First-principles data

According to DFT-r2SCAN, CsCa(OH)3 in P6_3/m has a ρ of 3.40 g/cm3, an energy above the convex hull of competing phases of -9 meV per atom and an energy of cohesion of 4.08 eV per atom.
At the r2SCAN+U level, Hg2Be2V2F13 in P-1 shows a ρ of 2.33 g/cm3 and an energy above the convex hull of competing phases of 36 meV per atom.
At the DFT-r2SCAN level, ordered W0.75Mo0.25O2 in P1 shows a ρ of 9.70 g/cm3, an energy above the convex hull of competing phases of -7 meV per atom, an energy of cohesion of 6.47 eV per atom and an electronic density of states at the Fermi level N(E_F) of 0.15 per eV per atom.
According to r2SCAN+rVV10, BeSe2O5 in C2/c has a ρ of 3.55 g/cm3 and an energy of cohesion of 4.23 eV per atom.
At the r2SCAN+U level, Fe3Si2O8 in C2/m shows a ρ of 4.45 g/cm3 and an energy above the convex hull of competing phases of 113 meV per atom. When Fe3Si2O8 (laihunite, P21/c) is measured, the density is 3.967 g/cm³ (directly measured, natural mineral).
According to r2SCAN+D4, AsCl3 in Pnma has a ρ of 2.65 g/cm3 and an energy above the convex hull of competing phases of -167 meV per atom.
At the r2SCAN+rVV10 level, Cs2HgCl4 in Ama2 shows a ρ of 4.02 g/cm3 and an energy of cohesion of 2.78 eV per atom.
According to r2SCAN+rVV10, kyawthuite (BiSbO4) has a ρ of 8.48 g/cm3, an energy above the convex hull of competing phases of -81 meV per atom and an energy of cohesion of 4.38 eV per atom.
At the r2SCAN+rVV10 level, Tl2PoSe4 in I-42d shows a ρ of 7.32 g/cm3 and an energy of cohesion of 2.79 eV per atom.
At the r2SCAN+U level, CoPO4 in Cmcm shows a ρ of 4.01 g/cm3 and an energy above the convex hull of competing phases of 7 meV per atom.
According to r2SCAN+rVV10, Eu2GaO4 in I4/mmm has a ρ of 8.24 g/cm3, an energy above the convex hull of competing phases of -62 meV per atom, an energy of cohesion of 5.70 eV per atom and an electronic density of states at the Fermi level N(E_F) of 1.10 per eV per atom.
According to r2SCAN+rVV10, CdZn2CrTe4 in I222 has a ρ of 5.58 g/cm3, an energy above the convex hull of competing phases of 103 meV per atom, an energy of cohesion of 2.70 eV per atom and an electronic density of states at the Fermi level N(E_F) of 0.11 per eV per atom.
According to DFT-PBE, AlNbO4 in P6_422 has a ρ of 2.59 g/cm3, an energy above the convex hull of competing phases of 40 meV per atom and an energy of cohesion of 6.61 eV per atom.
According to DFT-PBEsol, Li5Ca2Zr3N7 in R3m has a ρ of 4.35 g/cm3.
At the BEEF-vdW level, K2NaSb in P6_3/mmc shows a ρ of 2.34 g/cm3.
According to r2SCAN+rVV10, Na3ScI6 in P-31c has a ρ of 3.96 g/cm3, an energy above the convex hull of competing phases of 27 meV per atom and an energy of cohesion of 3.06 eV per atom.
According to r2SCAN+U+rVV10, MoCl3 in Pnna has a ρ of 3.41 g/cm3 and an energy above the convex hull of competing phases of 44 meV per atom. As measured, MoCl3 (monoclinic) has a density of 3.74 g/cm³ (298 K).
According to r2SCAN+U+rVV10, NaAg4Mn2Cl12 in P-1 has a ρ of 3.73 g/cm3 and an energy above the convex hull of competing phases of 36 meV per atom.
At the rev-vdW-DF2 level, LiTi2Cl6 in P-31m shows a ρ of 2.81 g/cm3 and an energy above the convex hull of competing phases of 14 meV per atom.
According to DFT-r2SCAN, FeO in P-1 has a ρ of 6.19 g/cm3, an energy above the convex hull of competing phases of 179 meV per atom, an energy of cohesion of 5.01 eV per atom and an electronic density of states at the Fermi level N(E_F) of 0.20 per eV per atom. Measurements on FeO (Fm-3m) find a density of 5.8 g/cm³ (293 K) and a cohesive energy of 932 kJ/mol (heats of formation).
At the DFT-r2SCAN level, La2PtSi3 in C222_1 shows a ρ of 7.07 g/cm3, an energy above the convex hull of competing phases of 31 meV per atom, an energy of cohesion of 5.66 eV per atom and an electronic density of states at the Fermi level N(E_F) of 0.35 per eV per atom.
According to DFT-r2SCAN, KMg4Ge2Sb in P4/mmm has a ρ of 3.37 g/cm3, an energy of cohesion of 2.61 eV per atom and an electronic density of states at the Fermi level N(E_F) of 0.01 per eV per atom.
At the r2SCAN+rVV10 level, TeS2 in P-3m1 shows a ρ of 4.32 g/cm3, an energy above the convex hull of competing phases of 81 meV per atom and an energy of cohesion of 2.78 eV per atom.
According to DFT-r2SCAN, Lu3Ni2CuGa3 in P-62m (spin-restricted) has a ρ of 9.99 g/cm3, an energy of cohesion of 4.46 eV per atom and an electronic density of states at the Fermi level N(E_F) of 0.62 per eV per atom.